First-principles data

Within hybrid DFT (HSE06), a complex of a N monovacancy and a Sc atom occupying a Ga lattice site in hexagonal gallium nitride (charge +2, spin 1/2, about Cs symmetry, nucleus: Ga with 4 N at 1.93 to 2.00 Å, 5.52 Å from the atom with the most spin, mean of 2 alike) is found to have a quadrupole coupling eQVzz/h of ⁶⁹Ga of 15.3 MHz, a field-gradient asymmetry η of 0.43, a net spin on the atom (in its Voronoi cell) of 0.004 electrons, a net s spin on the atom (in its PAW sphere) of 0.002 electrons, a net p spin on the atom (in its PAW sphere) of 0.003 electrons and a net d spin on the atom (in its PAW sphere) of 0.001 electrons.

A complex of a Li atom occupying a Ga lattice site and an Al atom occupying a Ga lattice site in monoclinic gallium(III) oxide (charge 0, spin 1, on the Ga site with 4 O at a mean 1.84 Å and the Ga site with 6 O at a mean 2.00 Å, about C1 symmetry, nucleus: Ga with 4 O at 1.81 to 1.90 Å, 4.69 Å from the atom with the most spin) was studied in hybrid DFT (HSE06), where its quadrupole coupling eQVzz/h of ⁶⁹Ga equals -23.6 MHz, its field-gradient asymmetry η equals 0.86, its net spin on the atom (in its Voronoi cell) equals -0.007 electrons, its net s spin on the atom (in its PAW sphere) equals -0.005 electrons, its net p spin on the atom (in its PAW sphere) equals -0.010 electrons and its net d spin on the atom (in its PAW sphere) equals 0.005 electrons.